{"formula": "tetragonal YCuZnAl2", "sg": "I4mm", "case": "Al_{Y} (q = 0), 25-atom supercell, referenced to the pure elements", "xc": "MACE-MPA-0 (machine-learned potential)", "formation energy E_f [eV]": 2.99}
{"formula": "SnAsTe3", "case": "Al_{As} in a sheet, on 1 of 7 sublattice sites", "xc": "DFT-LDA", "WF [eV]": 5.14}
{"formula": "monoclinic BaTiS4(001) slab", "sg": "C2/c", "case": "5.6 Å thick", "xc": "r²SCAN+D3(BJ)", "γ_surf [J m-2]": 0.33}
{"formula": "SbS2", "case": "Te substituting for S (next to 1 Sb) in a sheet, 1 in 20", "xc": "HSE", "remark": "doubtful: the cells may differ in a second way, such as a distortion that only some of them made, so their differences needn't come from the stated change", "calculated largest spacing between adjacent energy levels near the Fermi level [eV]": 2.202, "calculated occupied-unoccupied gap [eV]": 2.202}
{"formula": "RuPt2Ni2Al5", "sg": "P4mm", "case": "Sn substituting for Al (site 2 of 5), 20% Sn", "xc": "r²SCAN", "density of states within about 0.4 eV of the Fermi energy [states/eV per atom]": 0.378}
{"formula": "monoclinic InCrGaF6", "sg": "C2", "case": "Va_{F} (q = 0) (site 1 of 3), 27-atom supercell, referenced to the pure elements", "xc": "r²SCAN", "formation energy E_f [eV]": 4.18}
{"formula": "monoclinic Sr2AuIn3(010) slab", "sg": "Cm", "case": "9.7 Å thick", "xc": "r²SCAN", "density of states within about 0.2 eV of the Fermi energy [states/eV per atom]": 0.535}
{"formula": "monoclinic TiNi2Te3", "sg": "P2_1/m", "case": "Zr_{Ti}, on 1 of 4 sublattice sites", "xc": "HSE", "density of states within about 0.4 eV of the Fermi energy [states/eV per atom]": 0.521}
{"formula": "orthorhombic EuHgSnS4", "sg": "Ama2", "xc": "r²SCAN", "density of states within about 0.4 eV of the Fermi energy [states/eV per atom]": 1.193, "spin polarization near the Fermi level [%]": 93.14, "maximum site-projected spin moment [Bohr magnetons]": 6.877}
{"formula": "hexagonal HfRhGe", "sg": "P-62m", "xc": "HSE", "remark": "doubtful: it includes the strain energy of another functional's geometry", "ΔEf [eV/atom]": -1.05}
{"formula": "monoclinic Ca3MgMo4O16", "sg": "C2", "xc": "DFT-LDA", "remark": "doubtful: it includes the strain energy of another functional's geometry", "ΔEf [eV/atom]": -2.80}
{"formula": "In6N3PAs2", "sg": "P3m1", "case": "Zn substituting for In (site 1 of 6), 1 in 18", "xc": "r²SCAN", "density of states within about 0.4 eV of the Fermi energy [states/eV per atom]": 0.138}
{"formula": "RbK2I3", "sg": "Immm", "case": "(010) surface, 10.7 Å film", "xc": "DFT-LDA", "electron affinity χ [eV]": 2.19}
{"formula": "orthorhombic Ba2Si3", "sg": "Cmcm", "xc": "PET-OMat-S (machine-learned potential)", "maximum zone-centre vibrational frequency of the computational cell [1/cm]": 417.4}
{"formula": "orthorhombic TaNb2Ru5(100) slab", "sg": "Pbam", "case": "8.1 Å thick", "xc": "GGA-PBEsol", "WF [eV]": 4.31}
{"formula": "orthorhombic Ga2GeO5", "sg": "Pnnm", "case": "Fe_{Ge}, on 1 of 4 sublattice sites", "xc": "r²SCAN", "calculated largest spacing between adjacent energy levels near the Fermi level [eV]": 1.163, "calculated occupied-unoccupied gap [eV]": 0.553}
{"formula": "orthorhombic ZrNbMo", "sg": "Imma", "case": "W_{Mo}, x_W = 8.33%", "xc": "r²SCAN+SOC", "density of states within about 0.4 eV of the Fermi energy [states/eV per atom]": 1.051}
{"formula": "orthorhombic In4GaTe4Se", "sg": "Imm2", "xc": "HSE", "calculated band gap [eV]": 0.00}
{"formula": "TaRuCoZn", "sg": "F-43m", "case": "(110) surface, 8.5 Å film", "xc": "r²SCAN", "mean distance to the closest neighbouring atom [Å]": 2.498, "film thickness measured between the outermost atomic centers [Å]": 6.853, "smallest interatomic separation [Å]": 2.460}
{"formula": "MgLaSn", "sg": "P4/nmm", "case": "(100) surface, 9.2 Å film", "xc": "r²SCAN+SOC", "calculated band gap [eV]": 0.00}
{"formula": "monoclinic Ba2VO4", "sg": "P2_1/c", "xc": "r²SCAN+D3(BJ)-ATM", "calculated occupied-unoccupied gap [eV]": 0.518}
{"formula": "Ir4Pt4CuNi5", "sg": "P-1", "xc": "r²SCAN", "density ρ [g/cm³]": 17.05, "mean distance to the closest neighbouring atom [Å]": 2.564, "lattice parameter a [Å]": 5.379, "lattice parameter b [Å]": 5.873, "c-axis length [Å]": 6.976, "average distance from Cu to its 12 nearest neighbors [Å]": 2.651}
{"formula": "cubic SrMgLaIn", "sg": "F-43m", "case": "Va_{La} (q = 0), 32-atom supercell, referenced to the pure elements", "xc": "HSE", "remark": "doubtful: it includes the strain energy of another functional's geometry", "formation energy E_f [eV]": 1.40}
{"formula": "trigonal In8Te3Se4S", "sg": "P3m1", "case": "Va_{Te} (q = 0) (site 3 of 3), 48-atom supercell, referenced to the pure elements", "xc": "rVV10", "formation energy E_f [eV]": 1.46}